DFT results

At the HSE level, cubic Rh7Cd in Fm-3m (at the lattice parameters of Rh7In) (remark: doubtful: the k-mesh, or the interpolation on it, may be too coarse) shows a mean density of states in a window of roughly ±0.2 eV centred on E_F of 0.695 states/eV per atom.
According to GGA-PBEsol, NiAs-type IrSn in P63/mmc (+0.75% isotropic strain within the (11-20) plane) has a mean density of states in a window of roughly ±0.2 eV centred on E_F of 0.388 states/eV per atom, an avg. Fermi velocity v_F of 7.867 10⁵ m/s, an energy difference ΔE with respect to the unstrained lattice of 1.400 meV atom⁻¹ and a mean in-plane normal stress in the tension-positive convention of 1.632 GPa.
According to PBEsol+SOC, tetragonal Ti2WMn3 in P4/mmm has a mean density of states in a window of roughly ±0.2 eV centred on E_F of 0.605 states/eV per atom, a highest spin magnetic moment among all atomic sites of 0.696 μB and a maximum absolute local orbital moment of 0.015 μB.
At the GGA-PBEsol level, orthorhombic RePd5 in Cmmm (+1.2% isotropic strain within the (001) plane) shows a mean density of states in a window of roughly ±0.2 eV centred on E_F of 0.913 states/eV per atom, an energy difference ΔE with respect to the unstrained lattice of 3.866 meV atom⁻¹ and a mean in-plane normal stress in the tension-positive convention of 3.439 GPa.